r2SCAN run on a-InGaZnO4 obtained at a quenching rate of 3 K ps⁻¹, O atom (bonded to 1 In, 2 Ga and 1 Zn; 2.79 Å from the defect) at an O vacancy holding one H (charge +1; as H on metal; the missing O was bonded to 1 In, 1 Ga and 2 Zn; nearest metals Ga at 1.9 Å, Zn at 2.1 Å, Zn at 2.5 Å, In at 2.6 Å and Ga at 3.5 Å) (remark: not checked against measurements; a learned potential made the glass; without the cell's charged background, about 0.2 eV higher per unit of positive charge; with the core hole its sign may differ) finished: initial-state contribution to the O 1s binding energy shift from the average over O atoms in the defect-free film = 0.47 eV, O 1s binding energy shift in the initial-state approximation, relative to the same atom without the defect = 0.12 eV
r2SCAN run on amorphous In-Ga-Zn oxide (In:Ga:Zn = 1:2:1), O atom (neighbours Ga at 1.84 Å (which has 4 O), Ga at 1.86 Å (4 O), Zn at 1.90 Å (4 O); 2.65 Å from the defect) at an O vacancy holding one H (charge +1; as H on metal; the missing O was bonded to 3 Ga; nearest metals Ga at 1.7 Å, Ga at 2.7 Å, Zn at 3.2 Å, Ga at 3.3 Å and Zn at 3.5 Å) (remark: not checked against measurements; a learned potential made the glass; without the cell's charged background, about 0.2 eV higher per unit of positive charge; with the core hole its sign may differ) finished: initial-state contribution to the O 1s binding energy shift from the average over O atoms in the defect-free film = 0.34 eV, O 1s binding energy shift in the initial-state approximation, relative to the same atom without the defect = 0.49 eV
r2SCAN run on indium zinc oxide (amorphous, 1 In per 2 Zn), O atom (neighbours In at 2.04 Å (which has 4 O), Zn at 2.05 Å (5 O), Zn at 2.06 Å (4 O), In at 2.20 Å (4 O); 2.32 Å from the defect) at an O vacancy holding one H (charge +1; as H on metal; the missing O was bonded to 4 In; nearest metals In at 1.9 Å, In at 2.2 Å, In at 2.5 Å, Zn at 2.9 Å and In at 2.9 Å) (remark: not checked against measurements; a learned potential made the glass; without the cell's charged background, about 0.2 eV higher per unit of positive charge; with the core hole its sign may differ) finished: initial-state contribution to the O 1s binding energy shift from the average over O atoms in the defect-free film = 0.45 eV, O 1s binding energy shift in the initial-state approximation, relative to the same atom without the defect = 0.72 eV
r2SCAN run on amorphous Ga2O3, O atom (bonded to 3 Ga; to 4 Ga without the defect; 3.44 Å from the defect) at an O vacancy (charge 0; the missing O was bonded to 3 Ga; nearest metals Ga at 1.5 Å, Ga at 1.6 Å, Ga at 2.2 Å, Ga at 3.4 Å and Ga at 3.5 Å) (remark: not checked against measurements; a learned potential made the glass; with the core hole its sign may differ) finished: initial-state contribution to the O 1s binding energy shift from the average over O atoms in the defect-free film = -0.57 eV, O 1s binding energy shift in the initial-state approximation, relative to the same atom without the defect = -0.25 eV